With LAK, we obtain for Sn3Si4Ge2C3 (Cm) (remark: doubtful: it includes the strain energy of another functional's geometry) an alloy formation enthalpy from the R3m parent compounds SnGe2C and SnSi2C of 43.07 meV/atom.